Calculations on a surface Al atom (bonded to 4 O, and to O of the adsorbate; 1.7 Å below the adsorbate-free surface's top heavy atom) beside intact adsorbed AlMe2(OiPr) on amorphous Al2O3 with 7.2 OH per nm² (coverage 0.90 per nm²) with r2SCAN ΔSCF on r2SCAN+rVV10 geometries (remark: its lab check passed, but had no case like this; one small patch, and a learned potential made the glass; the surface is metastable, as it has a lower form; its calibration, in a metal, may not carry over; a bond of the surface opens) yield an EB(Al 2p3/2) (adsorbate-free surface E_vac = 0, calibrated to one experimental line) of 79.78 eV.